CdZnO₂ [#156], -2.25% equibiaxial strain in (0001), other strain components zero / GGA-PBE / elastic strain energy: 10.87 meV/atom / mean in-plane stress (negative in compression): -5.404 GPa
Ge₃Si₃N₈ [#5] / PBE+D3(BJ) (remark: doubtful) / reciprocal of the direction-averaged inverse hole effective mass: 1.373 m₀